cubic CsEuF3 (Pm-3m, cubic) | DFT-r2SCAN | magnetization: 0.75 T | degree of spin polarisation at the Fermi energy: 91 %